| crystal | space group | method | density ρ [g cm⁻³] | signed distance to the hull of all other phases (positive above) [meV atom⁻¹] | atomization energy per atom [eV per atom] |
|---|---|---|---|---|---|
| BiGeSbO6 | P312 | DFT (r2SCAN) | 7.23 | 4 | 4.47 |